LaYCrN4(1 1 0) surface (P2_1/m, no. 11), thickness t = 7.6 Å by PBEsol => surface energy 1.15 J/m2
Ag6Al(1 0 1) surface (I4/mmm, no. 139), thickness t = 8.7 Å by vdW-DF3-opt2 (remark: doubtful: it includes the strain energy of another functional's geometry) => surface energy 1.18 J/m2
Mg2InBi (Pmmn), (100) surface, 10.5 Å film by PBEsol+D3(BJ) (remark: doubtful: it includes the strain energy of another functional's geometry) => surface energy 0.71 J/m2
Tl2ReCl6 (Fm-3m), (111) surface, 11.2 Å film by r²SCAN (remark: not the ground state) => surface energy 0.08 J/m2
CaFe2Si2(1 0 1) surface (I4/mmm, no. 139), thickness t = 7.2 Å by MACE-MPA-0 (machine-learned potential) => surface energy 1.62 J/m2
CsMoO3(0 0 1) surface (P2_1/m, no. 11), thickness t = 14.2 Å by PET-OMat-S (machine-learned potential) => surface energy 0.08 J/m2
YHOS (P21/m), (010) surface, 3.9 Å film by HSE06 => surface energy 0.55 J/m2
Hf6CuZn5(0 0 1) surface (Immm, no. 71), thickness t = 20.7 Å by mBEEF (remark: doubtful: it includes the strain energy of another functional's geometry) => surface energy 1.80 J/m2
Al6P5Sb(1 0 0) surface (C2, no. 5), thickness t = 17.7 Å by HSE06 => surface energy 0.96 J/m2
antimony(III) selenide (Sb2Se3) (P2_1/m, no. 11), (0 1 0) surface plane, thickness t = 8.0 Å by r²SCAN => surface energy 0.14 J/m2
La3Rh4Ga2(0 1 0) surface (C2/m, no. 12), thickness t = 4.2 Å by PBEsol => surface energy 1.23 J/m2
TiV2WN2 (Imm2), (100) surface, 5.9 Å film by r²SCAN+SOC => surface energy 2.22 J/m2
Y4ZnGa3 (Imm2), (010) surface, 10.7 Å film by LDA (remark: doubtful: it includes the strain energy of another functional's geometry) => surface energy 1.43 J/m2
CaIrFeGe2(1 0 0) surface (I-4m2, no. 119), thickness t = 8.1 Å by HSE06 (remark: doubtful: it includes the strain energy of another functional's geometry) => surface energy 1.08 J/m2
ZnAl (P4/mmm), (110) surface, 7.9 Å film by r²SCAN => surface energy 1.02 J/m2
PbSnTe2(11-20) surface (R3m, no. 160), thickness t = 8.8 Å by r²SCAN => surface energy 0.28 J/m2